Formula	Symmetry	System	Method	Remark	Result
α-HFeO2	-	-	PBE	-	longest distance from H to its first shell of neighbours 0.990 Å
Ag2InScF6	Fm-3m	-	r²SCAN	doubtful: the gap is so narrow that the bands may be inverted	electron effective mass 0.21 electron masses
Cu2NF	P-4m2, tetragonal	external pressure of 15 GPa	r²SCAN	-	lattice constant a 2.741 Å; lattice constant c 5.542 Å; density 6.387 g/cm³; mean distance to the nearest neighbour 1.892 Å; shortest distance from F to its first shell of neighbours 2.074 Å; longest distance from F to its first shell of neighbours 2.074 Å
W2Mo3N5	P-6m2, hexagonal	ε_[0001] = +2.4%, uniaxial	LDA	doubtful: it includes the strain energy of another functional's geometry	energy relative to the unstrained cell 26.64 meV/atom
trigonal Cs3Sb2Br9	-	-	WC	-	lowest optical phonon at the zone centre (negative if imaginary) 18.27 cm⁻¹
K3Na2Br5	I4/mmm, tetragonal	-	PBE0	-	computed band gap 5.88 eV
SrFe2P4O14	P-1, triclinic	-	rSCAN	not the ground state; doubtful	hole mass (harmonic mean over directions) 1.660 m_e
Pb2ZrTiO6	Pmm2	-0.5% biaxial strain in the (100) plane	LDA	-	volume 13.1 Å³ per atom